Simulation summary

We ran r2SCAN+rVV10 on an isolated Cu adatom on Ta(110) whose top layer contains Mo at a fraction of 1/4 (remark: this method missed its lab check on metal adatoms; the program warned about an electronic state; the added element's arrangement is assumed) and found that its adsorption energy relative to the free atom (negative = bound) is -4.007 eV.

When the Σ5 (001) twist grain boundary in L12 Al3Sc is calculated with RPBE (remark: not checked against measurements; the cut leaves faces that lie above the crystal's plain ones), the work of separation is 1.79 J/m^2.